Calculated properties

crystal & case & method & remark & result \\
\hline
a bilayer of GaSe-type GaInSe2 (Se-Ga-In-Se from the bottom) on GaSe-type GaInSe2 (Se-In-Ga-Se from the bottom) sliding from AbbA BccB to AbbA CaaC stacking & sites lettered from the bottom, anions in capitals & r2SCAN+rVV10 & not checked against measurements & fixed lattice constant (a = a$_{monolayer}$) 3.873 Å; magnitude of the electrostatic potential step across a lone GaSe-type GaInSe2 layer on this lattice 0.255 V; Δ(V$_{vac}$,top − V$_{vac}$,bottom) 32.0 mV; out-of-plane 2D switchable polarisation (magnitude of ΔP$_{z}$/2) 0.142 pC/m; layer-layer binding energy 14.71 meV Å⁻²; sliding energy barrier 17.23 meV per unit cell \\
a bilayer of WSiGeN4 (N-Si-N-W-N-Ge-N from the bottom) sliding from AbBcBbA BcCaCcB to AbBcBbA CaAbAaC stacking & sites lettered from the bottom, anions in capitals & r2SCAN+rVV10 & - & fixed lattice constant (a = a$_{monolayer}$) 2.945 Å \\
a 6-layer stack of MoS2 in AbA BcB AbA CaC BcB CaC stacking & sites lettered from the bottom, anions in capitals & optB86b-vdW & not checked against measurements & fixed lattice constant (a = a$_{monolayer}$) 3.161 Å; ΔV (top vacuum − bottom vacuum) 59.8 mV; P_2D (out of plane, positive upward) 0.529 pC/m \\
AbBcA BaCcB to AbBcA CbAaC sliding transition in a bilayer of α-In$_{2}$Se$_{3}$-type In$_{2}$S$_{3}$ with the fourfold sides outward & biaxial strain of +2%, stacking sequence read from the bottom up, capital letters denote anions & optB86b-vdW & not checked against measurements & lattice constant set equal to that of the correspondingly strained monolayer 3.960 Å; Δ(V$_{vac}$,top − V$_{vac}$,bottom) -6.1 mV; out-of-plane 2D switchable polarisation (magnitude of ΔP$_{z}$/2) 0.027 pC/m; theoretical shear strength for interlayer slip 425 MPa; monolayer C$_{11}$^2D 68.0 N/m; monolayer C$_{12}$^2D 26.6 N/m \\
parallel bilayer of GaSe-type InS on ZrSe2 sliding from AbC AbbA to AbC BccB stacking & atomic planes listed from the bottom, A/B/C for anions, layers strained to share one in-plane unit cell & r2SCAN+rVV10 & not checked against measurements & lattice constant 3.824 Å; equibiaxial strain in the ZrSe$_{2}$ layer 0.86 %; biaxial strain of the GaSe-type InS layer -0.83 %; Δ(V$_{vac}$,top − V$_{vac}$,bottom) -35.8 mV; out-of-plane 2D switchable polarisation (magnitude of ΔP$_{z}$/2) 0.159 pC/m; interlayer binding energy (in AbC AbbA stacking) 16.14 meV/Å² \\
AbBcBbA BcCaCcB → AbBcBbA CaAbAaC interlayer slide in parallel bilayer WSi$_{2}$N$_{4}$ & biaxial strain of +4%, stacking sequence read from the bottom up, capital letters denote anions & optB86b-vdW & not checked against measurements & lattice constant set equal to that of the correspondingly strained monolayer 3.025 Å; Δ(V$_{vac}$,top − V$_{vac}$,bottom) -443.6 mV; out-of-plane 2D switchable polarisation (magnitude of ΔP$_{z}$/2) 1.964 pC/m; theoretical shear strength for interlayer slip 603 MPa; monolayer C$_{11}$^2D 429.4 N/m; monolayer C$_{12}$^2D 90.0 N/m \\
bilayer of GaSe-type In2SSe (S-In-In-Se from the bottom) on InSe sliding from AbbA BaaB to AbbA CbbC stacking & atomic planes listed from the bottom, A/B/C for anions, layers strained to share one in-plane unit cell & rev-vdW-DF2 & not checked against measurements & lattice constant 3.995 Å; Δ(V$_{vac}$,top − V$_{vac}$,bottom) 18.2 mV; out-of-plane 2D switchable polarisation (magnitude of ΔP$_{z}$/2) 0.080 pC/m \\
a bilayer of WSSe (Se-W-S from the bottom) on WSSe (S-W-Se from the bottom) sliding from AbA BcB to AbA CaC stacking & at +4% biaxial strain, sites lettered from the bottom, anions in capitals & optB86b-vdW & not checked against measurements & lattice constant set equal to that of the correspondingly strained monolayer 3.361 Å; Δ(V$_{vac}$,top − V$_{vac}$,bottom) 106.1 mV; out-of-plane 2D switchable polarisation (magnitude of ΔP$_{z}$/2) 0.470 pC/m; monolayer C$_{11}$^2D 102.6 N/m; monolayer C$_{12}$^2D 20.8 N/m \\
a bilayer of GaSe-type In2SeTe (Se-In-In-Te from the bottom) sliding from AbbA BccB to AbbA CaaC stacking & sites lettered from the bottom, anions in capitals & LDA & not checked against measurements & fixed lattice constant (a = a$_{monolayer}$) 4.097 Å; Δ(V$_{vac}$,top − V$_{vac}$,bottom) 45.2 mV; out-of-plane 2D switchable polarisation (magnitude of ΔP$_{z}$/2) 0.200 pC/m; sliding barrier (out of AbbA BccB stacking) 28.12 meV per unit cell; sliding barrier per area (out of AbbA BccB stacking) 1.935 meV/Å²; sliding barrier (out of AbbA CaaC stacking) 21.53 meV per unit cell \\
bilayer of GaSe-type GaInTe2 (Te-In-Ga-Te from the bottom) on GaSe-type GaInTe2 (Te-Ga-In-Te from the bottom) sliding from AbbA BccB to AbbA CaaC stacking & registry given bottom first, anions in caps & optB86b-vdW & not checked against measurements & fixed lattice constant (a = a$_{monolayer}$) 4.192 Å; Δ(V$_{vac}$,top − V$_{vac}$,bottom) 70.6 mV; out-of-plane 2D switchable polarisation (magnitude of ΔP$_{z}$/2) 0.313 pC/m; monolayer C$_{11}$^2D 50.5 N/m; monolayer C$_{12}$^2D 12.1 N/m \\
single-layer α-In$_{2}$Se$_{3}$-structured Ga$_{2}$SeTe$_{2}$ with atomic planes Te/Ga/Se/Ga/Te from the bottom up & initialized polar with the tetrahedrally coordinated metal underneath the octahedrally coordinated one, then relaxed & LDA & not checked against measurements; another form is lower than the polar one & lattice constant 3.976 Å; distance between the top and bottom atomic planes 6.48 Å; height of the central anion layer above the metals' mean position 0.409 Å; P_2D (out of plane, positive upward) -8.13 pC/m; electrostatic potential jump across the slab, top minus bottom vacuum -0.918 V \\
antiparallel bilayer of Bi2SeTe2 sliding from AbCaB CbAcB to AbCaB AcBaC stacking & registry given bottom first, anions in caps & LDA & not checked against measurements & fixed lattice constant (a = a$_{monolayer}$) 4.226 Å; Δ(V$_{vac}$,top − V$_{vac}$,bottom) -122.0 mV; out-of-plane 2D switchable polarisation (magnitude of ΔP$_{z}$/2) 0.540 pC/m; sliding energy barrier 37.57 meV per unit cell; areal sliding energy barrier 2.429 meV Å⁻²; theoretical shear strength for interlayer slip 513 MPa \\